Calculations on an O atom (bonded to 3 In and 1 Zn; to 2 In and 1 Zn without the defect; 3.79 Å from the defect) at interstitial H (charge -1; as a hydroxyl; nearest metals Zn at 2.4 Å, Ga at 2.4 Å, Ga at 2.8 Å, Ga at 3.4 Å and Ga at 3.6 Å) in InGaZnO4 (amorphous, quench rate = 270 K/ps) with r²SCAN (remark: not checked against measurements; a learned potential made the glass; metals trap two of the electrons, and in HSE06 such forms are almost never as stable as charge +1; includes a lasting rearrangement of the glass; without the cell's charged background, about 0.2 eV higher per unit of positive charge; with the core hole its sign may differ) yield a ΔEB(O 1s, initial state) with respect to the pristine-film O average of 0.44 eV and an O 1s binding energy shift without final-state effects, relative to the same atom in the absence of the defect of 0.89 eV.